orthorhombic GaNaSTe (space group Ima2), at 4.5 GPa | TASK | electron effective mass: 0.32 m_e
rhombohedral Zn$_2$Hg$_3$Mg$_2$S$_7$ (space group R3m) | DFT-PBEsol | computed smallest direct gap: 0.467 eV
trigonal MgTlSbBr$_6$ (space group P$\bar{3}$1c) | DFT-r2SCAN | computed band gap: 2.9 eV
Na2Se (space group Pn-3m) | PET-OMAD-S (machine-learned potential) | shear modulus (Hill average): 10.09 GPa | Young's modulus (Hill average): 23.52 GPa | elastic constant C11: 13.98 GPa | elastic constant C12: 10.61 GPa | elastic constant C44: 26.12 GPa | Poisson's ratio (Hill average): 0.166
tetragonal AlIrNbLi (space group P4$_2$22) | WC (remark: doubtful: it includes the strain energy of another functional's geometry) | energy relative to the F-43m order: 358.9 meV/atom
tetragonal Ni$_5$Fe$_3$ (space group P4/mmm), at 9 GPa | PBEsol+SOC | magnetic moment: 1.3 μB/atom
triclinic Ni$_3$CoTi$_4$ (space group P$\bar{1}$), P-1 order with 38% unlike pairs | DFT-HSE06 (remark: doubtful: it includes the strain energy of another functional's geometry) | energy relative to the Cm order with 50% unlike pairs: -4.014 meV/atom
tetragonal NbSrPO$_2$ (space group P4/mmm) | DFT (LDA) | density of states within about 0.2 eV of the Fermi level: 0.122 states/eV per atom
tetragonal Tl$_2$La$_4$O (space group I4/mmm) | DFT-PBEsol | elastic constant C33: 68.49 GPa | elastic constant C44: 11.10 GPa | Poisson's ratio (Hill average): 0.345 | longitudinal speed of sound in a polycrystal: 3.253 km/s | transverse speed of sound in a polycrystal: 1.580 km/s | elastic Debye temperature: 172.6 K
Nb7Ni (space group R-3m) | SevenNet-l3i5 (machine-learned potential) | bulk modulus: 176 GPa
monoclinic C$_{20}$H$_{14}$S$_2$ (space group P2$_1$/c), at 2 GPa | DD-RSH-CAM | computed band gap: 2.3 eV
rhombohedral Sn$_6$AgCo (space group R$\bar{3}$) | AM05 | volume: 23 Å³/atom
tetragonal ZnIr$_2$Fe (space group P4/mmm), +3% biaxial strain in the (001) plane | WC | magnetic moment: 0.0 μB/atom
HfTi2S4Se2 (space group P-3m1), on the lattice of HfZr2S4Se2 | HSEsol | onset of strong absorption (10 per μm): 1.154 eV | reflectance at 589 nm: 35.09 % | refractive index at 589 nm: 3.526 | extinction coefficient at 589 nm: 1.115 | refractive index at 193 nm: 1.810 | extinction coefficient at 193 nm: 1.435
monoclinic Au$_2$Rb$_5$KBr$_4$ (space group C2/m) | DFT-PBEsol | volume: 40 Å³/atom
trigonal ZnBe$_3$S$_2$Te$_2$ (space group P3m1) | DFT (LDA) | electron effective mass: 0.27 m_e